First-principles data

Q: What does SCAN+rVV10 give for SnSiO4 [I-4m2] (remark: doubtful: it includes the strain energy of another functional's geometry)?
A: The energy of formation is -2.2 eV per atom.

Task: estimate the DFT (PBEsol) result for Co4LiGaGe2 [P4/nmm] (2 + 2 superlattice).
Answer: energy of formation -0.3 eV per atom

Task: estimate the r2SCAN+D3(BJ) result for USbAsO6 [No. 8] (m/n superlattice, m = 1, n = 1).
Answer: energy of formation -2.2 eV per atom

Q: What does DFT (PBEsol) give for CsCl-type NdHg?
A: The energy of formation is -0.6 eV per atom.

Task: estimate the hybrid DFT (HSE06) result for Nb2WAl intermetallic [No. 123] (remark: doubtful: it includes the strain energy of another functional's geometry).
Answer: energy of formation -0.2 eV per atom

Q: What does MACE-MPA-0 (machine-learned potential) give for TaNbCo8Cu2 intermetallic [No. 115] (m/n superlattice, m = 1, n = 1)?
A: The energy of formation is -0.1 eV per atom.

Q: What does r2SCAN+SOC give for HfZrAl intermetallic [No. 12] (m/n superlattice, m = 2, n = 2) (remark: doubtful: it includes the strain energy of another functional's geometry)?
A: The energy of formation is -0.3 eV per atom.

Task: estimate the vdW-DF3-opt1 result for WBC [No. 13] (m/n superlattice, m = 2, n = 2) (remark: doubtful: it includes the strain energy of another functional's geometry).
Answer: energy of formation 0.1 eV per atom